OH/H₂O-terminated GaN(0001) (3:1, one ligand on every top Ga) after HF adsorption at 7.6 nm⁻², removal of one surface atom as NH3(g), 1.05 nm² cell / r2SCAN+rVV10 (remark: not checked against measurements; a rebuilt layer, which a real surface needn't reach; an upper bound; the polar slab has an unscreened field; the starting surface has a lower form) / removal energy of the most easily removed site found, with surface species providing any ligands 1.81 eV
gas-phase dissociative ionization e⁻ + BMe2(CH2SiMe3) → BMe(CH2SiMe3) + CH3⁺ + 2 e⁻ / B2GP-PLYP-D3(BJ)//ωB97X-D3(BJ) (remark: not checked against measurements) / thermochemical onset at 0 K 14.09 eV